Computed values

When the initial uptake of bis(cyclopentadienyl)ruthenium after the inhibitor butanal (100 Pa; a layer with a one-molecule gap in each cell wherever it stays) on bare TiN(100) versus amorphous SiO₂ with 4.1 OH per nm² (precursor supplied at 10 Pa) is calculated with transition-state theory on optB88-vdW//r2SCAN+rVV10 (no better than guessing on published processes) (remark: r2SCAN+rVV10 missed its lab check on sticking probabilities; first steps on ideal surfaces, not a film's selectivity; one patch of a glass that a learned potential made; the limits are for a further step that takes 1 s or no time; the slab has a lower form; this approach missed its lab check on selectivity; uptake on TiN(100) is rough), the lower limit of the base-10 logarithm of the rate of uptake on TiN(100) relative to that on SiO₂ at 150 °C is -21.5, the lower limit of the base-10 logarithm of the rate of uptake on TiN(100) relative to that on SiO₂ at 250 °C is -18.3, the lower limit of the base-10 logarithm of the rate of uptake on TiN(100) relative to that on SiO₂ at 350 °C is -17.4, the log10 of the TiN(100)/SiO₂ uptake rate ratio, upper limit, at 150 °C is -19.4, the log10 of the TiN(100)/SiO₂ uptake rate ratio, upper limit, at 250 °C is -16.5 and the log10 of the TiN(100)/SiO₂ uptake rate ratio, upper limit, at 350 °C is -14.5.